TaWS2Se2 [P3m1], Sb substituting for Se (next to 3 W), 1 in 8
functional: r²SCAN
density of states within about 0.4 eV of the Fermi energy: 0.542 states/eV per atom

HfNbCN [R3m], W substituting for Nb, 1 in 7
functional: r²SCAN
substitution energy E$_{sub}$: 1.92 eV

ZnSe [I$\bar{4}$m2], $\mathrm{I_{Se}}$ center, (001)-oriented, in-plane biaxial strain of -1%, 1 of 16 sites doped
functional: PET-MAD-S 1.6+D3(BJ) (machine-learned potential)
substitution energy E$_{sub}$: 0.78 eV

theta-Al2O3 [C2/m], neutral Al vacancy (6-fold site), 30-atom cell
functional: GGA-PBE
total magnetic moment per cell: 2.999 μB
largest local magnetic moment (spin contribution): 0.434 μB